{"compound": "α-Al₂O₃", "space_group": "R3̄c, no. 167", "system": "Pd_{Al}, charge state +1", "method": "HSE06 hybrid DFT", "Pd-O bond length (3 nearest O atoms) [angstrom]": 1.96, "Pd–O bond-stretching stiffness for each of the 3 O atoms closest to Pd [eV/Å²]": 14.2, "palladium–oxygen separation for the 4th to 6th closest neighbouring oxygen atoms [angstrom]": 1.97, "bond-stretching force constant k between Pd and its 4th through 6th closest O atoms [eV/Å²]": 13.1}